Si(111):F (one F atop each top-layer Si atom) at an added F coverage of 6.9 per nm² (surface unit cell of 1.15 nm²) was studied in HSE06//r2SCAN+rVV10 (remark: a rebuilt layer, which a real surface needn't reach; r2SCAN+rVV10 missed its lab check on level shifts), where its valence band maximum of the slab's upper half relative to vacuum equals -7.32 eV and its local LUMO energy in the slab's upper half (vacuum level as zero) equals -5.39 eV.
hydroxylated monoclinic ZrO2(001), with 7.5 bridging OH per nm², after replacing 3.7 OH per nm² by F (1.07 nm² cell) was studied in r2SCAN+rVV10, where its valence band maximum of the slab's upper half relative to vacuum equals -7.85 eV and its local LUMO energy in the slab's upper half (vacuum level as zero) equals -3.42 eV.